Computed values

rev-vdW-DF2 predicts that the surface reaction MoCl4(ads) + B(ads) → MoCl3(ads) + BCl(ads) on Mo(321) (remark: a lower path, on which other bonds change too, may exist; a reactant or product has no intact minimum) has a Mo-Cl bond length in the transition state (breaking bond) of 3.39 Å, a d(Cl–B) at the transition state for the incipient bond of 1.89 Å, an imaginary frequency of the transition state (magnitude, rigid slab) of 36 cm⁻¹, a net Bader charge of the adsorbate at the transition state of -1.95 e and an E_ZPE(TS) − E_ZPE(IS) of 0.00 eV.